Calculated properties

Calculations on the point defect Se_O in monoclinic HfO2 (P2_1/c, No. 14) (charge +3, spin 1/2, on the O site with 3 Hf at a mean 2.08 Å, about C1 symmetry, nucleus: Se with 2 O at 1.93 to 1.98 Å and 3 Hf at 2.55 to 2.83 Å, part of the defect and with the most spin) with r²SCAN on HSE06 geometries (remark: this charge is never the stable one) yield a N↑ − N↓ in the atom's Voronoi cell of 0.448 electrons.

Calculations on Ga on Si's site next to interstitial C in 4H-SiC (P63mc) (4H polytype, charge 0, spin 1/2, on the quasi-cubic site of Si, about Cs symmetry, nucleus: Si with 4 C at 1.86 to 1.90 Å, 3.27 Å from the atom with the most spin, mean of 2 alike) with DD-PBE0 on HSE06 geometries yield a N↑ − N↓ in the atom's Voronoi cell of 0.006 electrons.